Calculated properties

GdHSe in P-6m2
functional: r2SCAN
magnetization M: 0.00 μ_B/atom

aluminium oxide (Al₂O₃) in No. 15
functional: r2SCAN
convex hull distance ΔE_hull: 21 meV atom⁻¹
atomization energy per atom: 6.43 eV atom⁻¹
mass per unit volume: 3.66 g/cm^3
measured: Al2O3 (phase not stated): cohesive energy 3076 kJ/mol (298.15 K, enthalpy of atomisation at 298 K), density 3.95 g/cm³ (fiber)

Sc₆PTe₅ in No. 12
functional: r2SCAN
rigidity modulus: 37.0 GPa
Young's modulus (Y): 92.9 GPa
lateral contraction ratio ν: 0.26
mass per unit volume: 5.29 g/cm^3
bulk modulus: 63.8 GPa
universal anisotropy factor A_U: 0.28

Ti₅ZnBi₃ in No. 193
functional: r2SCAN
R at λ = 450 nm: 41 %
R at λ = 550 nm: 48 %
R at λ = 633 nm: 49 %
R at λ = 650 nm: 49 %

La₆O₈Se in No. 148
functional: r2SCAN
Se 4p PDOS per atom integrated over occupied states: 4.5
band center ε_4p − E_VBM of occupied Se states: -0.75 eV

FeSnCl₄ in No. 14
functional: r2SCAN+U+rVV10
band center ε_3p − E_VBM of occupied Cl states: -2.87 eV

NH₄Fe(SO₄)₂ in No. 146
functional: r2SCAN+U+rVV10
m_h (∥ ab): 6.7 mₑ
hole eff. mass (c direction): 3.9 mₑ

Cu₂MnSnTe₂S₂ in No. 5
functional: r2SCAN
avg. spin mag. moment per Mn (own + induced): 5 μB